First-principles data

When Al<sub>Ge</sub> in Na<sub>8</sub>GeAs<sub>4</sub> (Fd-3m) is calculated with r2SCAN with HSE06 band edges (remark: further charges may be stable), the unpaired electrons (charge 0) is 1 and the unpaired electrons (charge -1) is 0.00.
We ran r2SCAN on a neutral Cu vacancy in Ni3Cu (Pm-3m) (Cu-rich) and found that its unrelaxed formation energy is 1.68 eV and its change of net moment is 0.6 μB.